Calculated properties

SevenNet-l3i5 (machine-learned potential) predicts that Fe7Pd [R-3m] has a lowest zone-centre optic mode frequency (negative when imaginary) of 101.0 cm⁻¹.